| Compound | Symmetry | Method | Static dielectric constant | experiment |
|---|---|---|---|---|
| LiNa5O2Se | P4/mmm | r2SCAN meta-GGA | 6.2 | - |
| NbO2Cl | Ama2 | r2SCAN+rVV10 | 23.6 | - |
| WGaCs3O6 | P2 | r2SCAN meta-GGA | 7.7 | - |
| Na2PdC4N4 | I41/a | HSE06 hybrid DFT | 5.7 | - |
| rhombohedral perovskite NbKO3 | - | r2SCAN meta-GGA | 33.7 | NbKO3 (perovskite, Amm2): static permittivity = 700 (298 K) |
| LuTlTe2 | R-3m | r2SCAN+rVV10 | 20.8 | - |
| WTaCsO6 | Cm | r2SCAN meta-GGA | 19.8 | - |
| CsTaF6 | R-3 | r2SCAN meta-GGA | 5.7 | - |
| ordered LiSb0.5As0.5 | P21/c | r2SCAN meta-GGA | 21.0 | - |
| Ga2Sr3N4 | C2/c | r2SCAN meta-GGA | 18.1 | - |
| Na2TeO4 | Pbam | r2SCAN meta-GGA | 9.2 | - |
| cubic antiperovskite Mg3SbN | - | r2SCAN meta-GGA | 25.4 | - |
| TlI3 | C2/m | r2SCAN+rVV10 | 32.1 | - |
| Sr2K4Sb2O | I4/mmm | r2SCAN meta-GGA | 19.8 | - |
| wolframite-type GaTaO4 | P2/c | r2SCAN meta-GGA | 21.3 | - |
| Au2Se | Pn-3m | r2SCAN meta-GGA | 6.9 | - |
| LiSbO3 | C2/m | r2SCAN meta-GGA | 8.0 | - |
| TaInTl2Te4 | I-42m | r2SCAN+rVV10 | 23.9 | - |
| LiSCN | Pnma | r2SCAN+rVV10 | 8.1 | - |
| Ba2Nb3VO12 | P1 | r2SCAN meta-GGA | 30.8 | - |
| K2AgAs3Se6 | P21/c | r2SCAN+rVV10 | 9.9 | - |
| K2Si4O9 | P212121 | r2SCAN meta-GGA | 7.0 | - |
| Pb2RuC6N6 | P-3 | r2SCAN+rVV10 | 11.1 | - |
| Cd2MgP2 | P-3m1 | r2SCAN+rVV10 | 33.6 | - |
| LaCs2I3Br2 | Cmcm | r2SCAN meta-GGA | 8.1 | - |
| NaRbSiO3 | P21 | r2SCAN meta-GGA | 6.7 | - |
| La2LiSbO6 | C2/m | r2SCAN meta-GGA | 23.4 | - |
| TiCaLi2O4 | I-42m | r2SCAN meta-GGA | 10.6 | - |
| half-Heusler CdLiSb | - | r2SCAN+rVV10 | 19.0 | - |
| CdMgGeSe4 | I-4 | r2SCAN meta-GGA | 9.0 | - |
| SbTeI | C2/m | r2SCAN+rVV10 | 43.1 | - |
| ferruccite (NaBF4) | Cmcm | HSE06 hybrid DFT | 4.7 | - |